Computed values

Compound, Space group, Functional, ΔHf [eV/atom]
C16H20MnN6O8, P-1, r2SCAN+rVV10, -0.45